1. tetragonal strontium molybdate, K_Sr, site fraction 1/8: DD-r²SCANH calculated occupied-unoccupied gap 0.000 eV, total spin moment ms of the cell 1 μB, largest local magnetic moment (spin contribution) 0.128 μB
2. PtS4Se4Sn3 in P3m1, Ga_Sn (site 1 of 3), site fraction 1/9: HSE calculated occupied-unoccupied gap 0.000 eV
3. ZnGa2O4 (zinc gallate) in I41/amd, Pd_Ga, site fraction 1/8: HSE calculated occupied-unoccupied gap 1.511 eV, total spin moment ms of the cell 0.999 μB, largest local magnetic moment (spin contribution) 0.591 μB
4. B2CuO5Ra in C2, Au_Cu, site fraction 1/6: HSE calculated occupied-unoccupied gap 2.300 eV, total spin moment ms of the cell 6 μB, largest local magnetic moment (spin contribution) 0.757 μB